Computed values

Al4NbTi2Ta (I4/mmm, #139)
functional: HISS
calculated electronic band gap: 0.0 eV

WNi2, (110) film, about 11 Å thick ({111} on the underlying cubic axes)
functional: DFT-HSE06
calculated electronic band gap: 0.0 eV

TiMgO3 (P-1, #2)
functional: DFT-HSE06
calculated electronic band gap: 5.3 eV
observed: TiMgO3 (R-3): band gap 3.7 eV (298 K)

D03 Fe3Ge(110) surface, 8.0 Å slab
functional: DFT (LDA)
calculated electronic band gap: 0.0 eV

Cu5Rh2(110) surface (C2/c, #15), 8.3 Å slab
functional: DFT (LDA)
calculated electronic band gap: 0.0 eV

Pd2Y7S2 (Imm2, #44)
functional: HISS
calculated electronic band gap: 0.0 eV

Nb6Ti2Zr(100) surface (C2/m, #12), 9.6 Å slab
functional: HSE12s+SOC
calculated electronic band gap: 0.0 eV

Al2GaPdLa (Imm2, #44)
functional: r2SCAN+SOC
calculated electronic band gap: 0.0 eV

Sn2GeSi (P21/m, #11)
functional: r2SCAN+rVV10
calculated electronic band gap: 0.2 eV

Sc2AsS(10-10) surface (R-3m, #166), 10.8 Å slab
functional: DFT-PBEsol
calculated electronic band gap: 0.0 eV

NiPt2Ti3Si3(11-20) surface (P3m1, #156), 8.1 Å slab
functional: DFT-PBEsol
remark: doubtful: the gap is so narrow that the bands may be crossed or inverted
calculated electronic band gap: 0.1 eV

hexagonal VCsCl3 (P63/mmc, #194)
functional: DFT-HSE06
remark: not the ground state
calculated electronic band gap: 3.3 eV

Zr2Sc2O7(010) surface (C2/m, #12), 8.9 Å slab
functional: HLE17
calculated electronic band gap: 4.1 eV

rhombohedral double perovskite BiBa2SbO6
functional: rSCAN
calculated electronic band gap: 2.3 eV

FeCr3(0001) surface (R-3m, #166), 5.6 Å slab
functional: DFT-PBEsol
remark: doubtful
calculated electronic band gap: 0.0 eV

Sn2InAu8 (C2/m, #12)
functional: DFT-r2SCAN
calculated electronic band gap: 0.0 eV